Computed values

When Sn2Sb2Te5 (P-3m1) is calculated with r2SCAN+rVV10 with independent particles and r2SCAN+rVV10's gap, where absorption reaches 1 per μm (remark: by direct transitions alone, 0.14 eV above the indirect gap), the photon energy at which the absorption coefficient reaches 1 μm⁻¹ is 0.45 eV.
We ran r2SCAN+rVV10 with independent particles and r2SCAN+rVV10's gap, where absorption reaches 1 per μm on CsSnSb (P63mc) (remark: by direct transitions alone, 0.28 eV above the indirect gap) and found that its photon energy at which the absorption coefficient reaches 1 μm⁻¹ is 0.75 eV.
When GaO (Cmc21) is calculated with r2SCAN+rVV10 with independent particles and HSE06's gap, where absorption reaches 1 per μm, the photon energy at which the absorption coefficient reaches 1 μm⁻¹ is 2.98 eV.
When SnSbSe2Cl (R3m) is calculated with r2SCAN+rVV10 with independent particles and HSE06's gap, where absorption reaches 1 per μm (remark: by direct transitions alone, 0.03 eV above the indirect gap), the photon energy at which the absorption coefficient reaches 1 μm⁻¹ is 1.20 eV.
We ran r2SCAN+rVV10 with independent particles and r2SCAN+rVV10's gap, where absorption reaches 1 per μm on NbSe2I2 (C2/m) (remark: by direct transitions alone, 0.19 eV above the indirect gap) and found that its photon energy at which the absorption coefficient reaches 1 μm⁻¹ is 1.49 eV.
We ran r2SCAN with independent particles and r2SCAN's gap, where absorption reaches 1 per μm on Rb3Ga5Al4 (I-4m2) (remark: by direct transitions alone, 0.16 eV above the indirect gap) and found that its photon energy at which the absorption coefficient reaches 1 μm⁻¹ is 0.36 eV.
When ICl (P21/c) is calculated with r2SCAN+rVV10 with independent particles and HSE06's gap, where absorption reaches 1 per μm (remark: by direct transitions alone, 0.20 eV above the indirect gap), the photon energy at which the absorption coefficient reaches 1 μm⁻¹ is 2.89 eV.
We ran r2SCAN with independent particles and HSE06's gap, where absorption reaches 1 per μm on SnMoO3F2 (P1) (remark: by direct transitions alone, 0.17 eV above the indirect gap) and found that its photon energy at which the absorption coefficient reaches 1 μm⁻¹ is 3.44 eV.
When KN3 (C2/m) (gap: HSE06, wavelength: 589, thickness: 500) is calculated with r2SCAN with independent particles and HSE06's gap, where absorption reaches 1 per μm, the photon energy at which the absorption coefficient reaches 1 μm⁻¹ is 5.71 eV.
When ordered GeI0.5Cl1.5 (Cm) is calculated with r2SCAN+rVV10 with independent particles and HSE06's gap, where absorption reaches 1 per μm, the photon energy at which the absorption coefficient reaches 1 μm⁻¹ is 1.68 eV.
We ran r2SCAN with independent particles and HSE06's gap, where absorption reaches 1 per μm on NaCuHfSe3 (Cmcm) (gap: HSE06, wavelength: 589, thickness: 500) (remark: by direct transitions alone, 0.06 eV above the indirect gap) and found that its photon energy at which the absorption coefficient reaches 1 μm⁻¹ is 1.13 eV.
We ran an independent-particle absorption spectrum (r2SCAN+D4, shifted to HSE06's gap) on Si4OCl4 (Amm2) (remark: by direct transitions alone, 0.44 eV above the indirect gap) and found that its photon energy at which the absorption coefficient reaches 1 μm⁻¹ is 2.42 eV.
When NaGeNS (Pmn21) is calculated with r2SCAN+rVV10 with independent particles and HSE06's gap, where absorption reaches 1 per μm (remark: by direct transitions alone, 0.21 eV above the indirect gap), the photon energy at which the absorption coefficient reaches 1 μm⁻¹ is 1.82 eV.
We ran r2SCAN+rVV10 with independent particles and HSE06's gap, where absorption reaches 1 per μm on Rb2ZnO2 (I4/mmm) (gap: HSE06, wavelength: 291, thickness: 500) (remark: 0.92 eV above the gap) and found that its photon energy at which the absorption coefficient reaches 1 μm⁻¹ is 4.36 eV.
We ran r2SCAN with independent particles and HSE06's gap, where absorption reaches 1 per μm on Mg5BeP4 (P-3m1) (remark: 1.11 eV above the gap) and found that its photon energy at which the absorption coefficient reaches 1 μm⁻¹ is 2.56 eV.
When ZnSn4O2(BO3)2 (P-4) is calculated with r2SCAN with independent particles and HSE06's gap, where absorption reaches 1 per μm (remark: by direct transitions alone, 0.35 eV above the indirect gap), the photon energy at which the absorption coefficient reaches 1 μm⁻¹ is 3.21 eV.
When RuOsGe3 (Pbcn) (gap: HSE06, wavelength: 589, thickness: 500) is calculated with r2SCAN+rVV10 with independent particles and HSE06's gap, where absorption reaches 1 per μm (remark: 0.47 eV above the gap), the photon energy at which the absorption coefficient reaches 1 μm⁻¹ is 1.63 eV.
We ran r2SCAN+rVV10 with independent particles and r2SCAN+rVV10's gap, where absorption reaches 1 per μm on Sn2Sb2Se5 (P-3m1) (remark: by direct transitions alone, 0.25 eV above the indirect gap) and found that its photon energy at which the absorption coefficient reaches 1 μm⁻¹ is 0.51 eV.
When Li2Sn2Te3 (R-3m) is calculated with r2SCAN+rVV10 with independent particles and HSE06's gap, where absorption reaches 1 per μm, the photon energy at which the absorption coefficient reaches 1 μm⁻¹ is 1.26 eV.
When NbOBr2 (P-1) (gap: HSE06, wavelength: 473, thickness: 500) is calculated with r2SCAN+D4 with independent particles and HSE06's gap, where absorption reaches 1 per μm (remark: by direct transitions alone, 0.31 eV above the indirect gap), the photon energy at which the absorption coefficient reaches 1 μm⁻¹ is 2.07 eV.
We ran r2SCAN+rVV10 with independent particles and HSE06's gap, where absorption reaches 1 per μm on Na2ZnTe2 (Ibam) (remark: by direct transitions alone, 0.61 eV above the indirect gap) and found that its photon energy at which the absorption coefficient reaches 1 μm⁻¹ is 3.03 eV.
When LaTeF (P63/mmc) is calculated with r2SCAN+rVV10 with independent particles and HSE06's gap, where absorption reaches 1 per μm, the photon energy at which the absorption coefficient reaches 1 μm⁻¹ is 1.70 eV.
We ran r2SCAN+rVV10 with independent particles and HSE06's gap, where absorption reaches 1 per μm on Li2B2S5 (Cmcm) (remark: by direct transitions alone, 0.18 eV above the indirect gap) and found that its photon energy at which the absorption coefficient reaches 1 μm⁻¹ is 3.65 eV.
We ran r2SCAN+rVV10 with independent particles and HSE06's gap, where absorption reaches 1 per μm on BaCaNI (R-3m) (remark: 0.56 eV above the gap) and found that its photon energy at which the absorption coefficient reaches 1 μm⁻¹ is 2.78 eV.